Within AM05, ordered Al0.25In0.75Se (Pm-3m, cubic) (remark: doubtful: the cell and its end members may not have kept one structure) is found to have an enthalpy of mixing ΔH_mix from the Fm-3m end members InSe and AlSe of 37.28 meV per atom.